Crystal; Space group; System; Theory; Remark; Work function [eV]
Ta5Mo4; I4/mmm; (100) surface, 9.6 Å film; DFT (r2SCAN); -; 4.01
SrCa5Zn6; Cmmm; (010) surface, 7.8 Å film; BEEF-vdW; -; 3.31
Ti3Ga (111) surface; Pm-3m; film thickness 6.9 Å; DFT (LDA); -; 4.39
SrZnSn2; P21/m; (110) surface, 9.8 Å film; DFT (PBEsol); doubtful: the cells may differ in a second way, such as a distortion that only some of them made, so their differences needn't come from the stated change; 3.66